DFT results

Within transition-state theory on ωB97M-V//r2SCAN+rVV10, the reaction [C8H17O3P]* + HfCl4 → Cl* + [C8H17O3P]HfCl3* at a full inhibitor layer of octylphosphonic acid (bound by OctPO3H2 + OH* → PC8H17O3* + H* + H2O; 5.0 per nm²) on amorphous HfO2 with 6.7 OH per nm² (1.19 nm² cell, gas at 10 Pa) (remark: not checked against measurements; one patch of a glass that a learned potential made; the reference layer relaxed to a lower form; the top may be a constrained point on the way into the layer; with estimated vibrations) is found to have an activation energy for reaction out of the adsorbed state from the Arrhenius equation at 250 °C of 1.22 eV, a log10 of the rate constant from the adsorbed state in s⁻¹ at 250 °C of -0.4, a log10(k_rev/s⁻¹) at 250 °C of 5.3 and a log10 of the forward turnover frequency in s⁻¹ at 250 °C, neglecting the reverse reaction of -9.9. Within transition-state theory on optB88-vdW//r2SCAN+rVV10, the reaction LaCp3 → C15H14La* + H* (by C-H scission, on the surface's metal atoms; LaCp3 = tris(cyclopentadienyl)lanthanum) at a full inhibitor layer of butanethiol (bound by BuSH → C4H9S* + ½ H2; 5.6 per nm²) on pristine TiN(100) (1.78 nm² cell, gas at 10 Pa) (remark: not checked against measurements; from a constrained structure, not a true saddle; other bonds change too; the final products' energy is unknown; the inhibitors move aside, over an unknown barrier; the reference layer relaxed to a lower form; with estimated vibrations) is found to have a log10 of the net rate per site in s⁻¹ at 150 °C, for this reaction in the absence of competing ones of -71.3, a log10 of the net rate per site in s⁻¹ at 250 °C, for this reaction in the absence of competing ones of -57.9 and a log10 of the net rate per site in s⁻¹ at 350 °C, for this reaction in the absence of competing ones of -48.8.